Computed values

Calculations on CdLi$_{2}$O$_{2}$ (space group P$\bar{3}$m1) with DFT (r2SCAN) yield a lithium electric field gradient (V$_{zz}$) of 0.053 ×10²¹ V/m², a (V$_{xx}$ − V$_{yy}$)/V$_{zz}$ at the Li site of 0.00, a Li quadrupolar coupling constant C$_{Q}$ (absolute value) of 0.051 MHz, a highest NQR transition frequency for Li of 0.026 MHz, a cadmium electric field gradient (V$_{zz}$) of -2.09 ×10²¹ V/m² and a (V$_{xx}$ − V$_{yy}$)/V$_{zz}$ at the Cd site of 0.00.

Calculations on FeZr$_{6}$Sb$_{2}$ (space group P$\bar{6}$2m) with DFT (r2SCAN) yield an avg. Bader vol. (Zr) of 18.1 Å3, an avg. Bader vol. (Fe) of 23.0 Å3 and an avg. Bader vol. (Sb) of 30.9 Å3.